## aqueous [Cu(CH4N2S)(H2O)5]²⁺, octahedral, doublet, ligand bound by 1 S; ligand, in any protonation state: thiourea
B3LYP-D4/C-PCM with no outer waters results
remark: a structure keeps a stray imaginary mode
O–H bond length of the H with the most positive partial charge: 0.973 Å
zero-point energy (ZPE): 485.5 kJ mol⁻¹
CN(Cu): 6

## quartz (silica) [P3₂21], S(O)–As(Si) complex, charge +1, atom: As with 3 O at 1.69 to 1.70 Å and 1 S at 2.10 Å, part of the defect
PBEsol ΔSCF on r2SCAN geometries results
remark: such values missed their lab check
As 3d core-level binding energy shift relative to substitutional As on the Si site in charge state +1: -0.67 eV

## surface-hydroxylated bixbyite In₂O₃(111) (3.4 × 10¹⁴ bridging OH/cm²) after HF uptake of 4.5 × 10¹⁴ cm⁻², reaction HF(g) → HF(surface, split or whole), surface unit cell of 1.78 nm²
rev-vdW-DF2//r2SCAN+rVV10 results
remark: not checked against measurements; a rebuilt layer, which a real surface needn't reach
mean differential reaction energy over the range from zero to this coverage: -1.20 eV
incremental reaction energy, averaged from 3.4 per nm² up to this coverage: -0.98 eV

## Mg–Al pair (neutral atoms, isolated), lowest electronic state found, unrestricted calculation
scalar-relativistic r2SCAN results
mean-square total spin ⟨S²⟩ at a distance of 1.4 Å: 3.75
mean-square total spin ⟨S²⟩ at a distance of 1.5 Å: 3.75
mean-square total spin ⟨S²⟩ at a distance of 1.6 Å: 3.75
mean-square total spin ⟨S²⟩ at a distance of 1.8 Å: 3.76
mean-square total spin ⟨S²⟩ at a distance of 2 Å: 3.76
mean-square total spin ⟨S²⟩ at a distance of 2.2 Å: 0.82

## Ta(NH₃)I₄(ads) → Ta(NH₂)I₄(ads) + H(ads) on ε-TaN(101̄1) (N termination)
r2SCAN+rVV10//rev-vdW-DF2 results
remark: the same calculation in rev-vdW-DF2 missed its lab check; only an estimate, as no saddle converged; further bonds break past the saddle
intrinsic activation energy of the surface step, from the adsorbed reactant: 0.82 eV

## NiAl [Pm-3m], Pd on Al's site at the antiphase boundary on (112), with a shift of 1/2[11-1]
r²SCAN results
remark: not checked against measurements
segregation energy at the site closest to the fault plane (negative = bound): -0.740 eV

## a-HfO₂ with OH coverage of 6.7 nm⁻², surface Hf atom (bonded to 6 O, and to Cl of the adsorbate; 1.4 Å below the adsorbate-free surface's top heavy atom) beside intact adsorbed TaCl5, adsorption density 0.84 nm⁻²
PBEsol ΔSCF on r2SCAN+rVV10 geometries results
remark: its lab check passed, but had no case like this; one small patch, and a learned potential made the glass; a bond of the surface opens; less sure for a transition metal in a compound
Hf 4f7/2 BE shift from the substrate signal: 0.66 eV

## wurtzite AlN with Li on 16.7% of the cation sites and Ta on 16.7% of the cation sites, stress-free, one quasi-random Al32Li8Ta8N48 cell
r²SCAN results
remark: the same calculation in r2SCAN+rVV10 missed its lab check; functionals disagree widely
thickness-mode electromechanical coupling coefficient kt²: 24.5 %

## dissociative electron ionisation of an isolated TiI₄ molecule giving neutral TiI₃, I⁺ and 2 outgoing electrons
B2GP-PLYP-D3(BJ)//ωB97X-D3(BJ) results
remark: not checked against measurements; includes a large, rough spin-orbit shift
thermodynamic energy threshold E_thr at 0 K: 13.34 eV

## Ru(cyclo[C(CHCH3)CHCHCHCH])(dmpd) adsorbed on Ru(10-11), dmpd: 2,4-dimethylpentadienyl
r2SCAN+rVV10//rev-vdW-DF2 results
remark: the same calculation in rev-vdW-DF2 missed its lab check; close to its periodic image, so may depend on the cell's size; some starts fell apart, so it may be short-lived
energy of formation from Ru(s), CH₄(g) and H₂(g): 10.98 eV

## reaction AlH(EtCp)* → Al(EtCp)* + H* on Al/Co-terminated CoAl(110)
RPBE//rev-vdW-DF2 results
remark: this method puts whole depositions too far uphill
energy of reaction with all species adsorbed separately: -1.52 eV

## P–Ga pair (neutral atoms, isolated), lowest electronic state found, classical scattering, repulsive part of the potential, vs. center-of-mass energy
scalar-relativistic r2SCAN results
remark: not checked against measurements
momentum transfer cross-section σ_mt at a collision energy of 100 eV: 3.09 Å²
momentum transfer cross-section σ_mt at a collision energy of 300 eV: 1.82 Å²
momentum transfer cross-section σ_mt at a collision energy of 1000 eV: 0.951 Å²
momentum transfer cross-section σ_mt at a collision energy of 3000 eV: 0.445 Å²

## InGaZnO4 [P2/m], Si on Ga's site next to a vacancy of In, Ga and Zn ordered in rows, charge -1, spin 1/2, on the In site with 6 O at a mean 2.19 Å, about C1 symmetry, nucleus: Ga with 5 O at 1.87 to 2.15 Å, 4.79 Å from the atom with the most spin
DD-PBE0 on HSE06 geometries results
site spin magnetisation (Voronoi-cell integration): 0.000 electrons

## atomic Si adsorbed on Al-terminated θ-CuAl2(001)
rev-vdW-DF2 results
net Bader charge of the adsorbate: -1.31 e
ΔWF on adsorption, 1.46 nm² per adsorbate: 0.15 eV
highest unscaled harmonic adsorbate frequency ω_max: 253 cm-1

## an isolated pair of neutral Na and Hf atoms, lowest electronic state found, relative to the separate atoms
scalar-relativistic Hartree-Fock results
remark: not checked against measurements
interatomic potential at 0.6 Å: 629.3 eV
interatomic potential at 0.7 Å: 361.2 eV
interatomic potential at 0.8 Å: 219.9 eV

## cerium-doped Hf₀.₅Zr₀.₅O₂ in the polar Pca2_1 phase, Ce on 6.25% of cation sites, (111) thin film under -1% epitaxial strain, equal biaxial, one Hf₁₅Zr₁₅Ce₂O₆₄ SQS supercell, single-domain, Cartesian 1 along the longest lattice vector of the polar cell, 3 along +P with fluorite as the zero of polarization
r²SCAN results
remark: not checked against measurements
d33,f along the film normal: -3.41 pm/V

## asymmetric 48.9° grain boundary (1 -4 0)/(-10 -2 7) (Σ51) in fcc Ir
r2SCAN + Landauer transport results
remark: this method missed its lab check; a form of nearly equal energy has another resistance
areal resistance: 0.702 fΩ m²
average reflection probability R for electrons incident from the (1 4̄ 0) grain: 58.9 %
average reflection probability R for electrons incident from the (1̄0 2̄ 7) grain: 58.7 %
areal Landauer conductance: 0.8370 ×10¹⁵ S/m²

## unimolecular decomposition NiI(NH₂)⁻ → I⁻ + Ni(NH₂) in vacuum
ωB97M-V//ωB97X-D3(BJ) results
remark: not checked against measurements
energy change on dissociation at 0 K: 2.20 eV

## zinc-blende InP [F-43m], Sb on In's site, neutral
r²SCAN results
Sb off-centering distance d_off: 0.00 Å

## polar orthorhombic (Pca21) ZrO2 with Gd on 12.5% of the cation sites and Ta on 12.5% of the cation sites, stress-free, one quasi-random Zr24Gd4Ta4O64 cell, uniform polarization reversal through the tetragonal structure
r²SCAN results
remark: not checked against measurements
ΔE_sw (switching barrier): 22.7 meV per formula unit
E_reversed − E_initial (dopants fixed in place): -3.0 meV per formula unit
spontaneous polarization P_s (half the switched charge along c): 48.9 μC cm⁻²

## freestanding (110)-oriented monoclinic Hf₀.₅Zr₀.₅O₂ (P21/c) thin film with a thickness of 10 cation layers, alternating Hf and Zr planes, bare surfaces
r2SCAN+rVV10 results
remark: this method missed its lab check
percentage change from bulk in the separation of cation layers 7 and 8 (labelled from the surface whose vacuum level is higher): -4.6 %
percentage change from bulk in the separation of cation layers 8 and 9 (labelled from the surface whose vacuum level is higher): 7.0 %
percentage change from bulk in the separation of cation layers 9 and 10 (labelled from the surface whose vacuum level is higher): -15.9 %

## hydrogen-passivated Si(100)-2×1 surface with a single H on every dimer atom, C atom (in C4H9O; bonded to 2 H and 2 C; one of 2 alike) of reacted butanal (turned into C4H9O (with H from the slab, on Si)), adsorption density 0.85 nm⁻²
r2SCAN ΔSCF on r2SCAN+rVV10 geometries results
remark: not checked against measurements; other products may be lower
core-level C 1s binding-energy shift (relative to C bonded to 2 H and 2 C in gaseous butanal, 1.52 and 1.52 Å from its heavy neighbours): -1.65 eV
initial-state part of the C 1s shift (relative to C bonded to 2 H and 2 C in gaseous butanal, 1.52 and 1.52 Å from its heavy neighbours): -0.11 eV
final-state (screening) part of the C 1s shift (relative to C bonded to 2 H and 2 C in gaseous butanal, 1.52 and 1.52 Å from its heavy neighbours): -1.54 eV

## clean (110) surface of molybdenum, inhibitor layer of 1,3-dimethylimidazol-2-ylidene (bound by IMe → C5H7N2* + ½ H2), 1.54 nm² surface unit cell
r2SCAN+rVV10 results
remark: this method missed its lab check on layers' densities and losses
mean reaction energy of the molecules added between 0 and 0.7 per nm²: -3.37 eV
mean reaction energy of the molecules added between 0.7 and 1.3 per nm²: -3.13 eV
mean reaction energy of the molecules added between 1.3 and 2 per nm²: -2.66 eV
mean reaction energy of the molecules added between 2 and 2.6 per nm²: -2.03 eV
mean reaction energy of the molecules added between 2.6 and 3.3 per nm²: -0.51 eV

## hydrolytic Si–N scission mediated by aqueous H₃PO₄ in a Si(NH₂)₃-NH₂ cluster representing silicon nitride, associative attack at 1 molar etchant, with 3 more water molecules included explicitly
LC-ωPBE-D3(BJ)/SMD//B3LYP-D4 results
remark: this method missed its lab check; in ωB97M-V/SMD it lies below a neighboring minimum, so is no barrier from that side
free energy of the third transition state (2 hydrogen transfers) relative to the isolated reactants at 25 °C: -29.0 kJ mol⁻¹